First-principles data

crystal & system & theory & remark & Si-I distance at the transition state (a bond that the reaction forms) [Å] & O-H distance at the transition state (a bond that the reaction forms) [Å] & I-H distance at the transition state (a bond that the reaction breaks) [Å] & Si-O distance at the transition state (a bond that the reaction breaks) [Å] & lower bound on the transition state's imaginary frequency [cm-1] \\
\hline
amorphous SiO2 with 4.1 OH per nm² & etch step (*O)3Si(OH) + HI(g) → (*O)3SiI + H2O(g) (HI replacing OH), at a site where one Si atom starts bonded to O at 1.59, O at 1.61, O at 1.64, O at 1.65 Å, 1.45 nm² cell & r²SCAN+rVV10 & one patch of a glass that a learned potential made; one site of one small amorphous model; the surface is metastable, as it has a lower form & 2.57 & 0.97 & 2.77 & 2.31 & 108 \\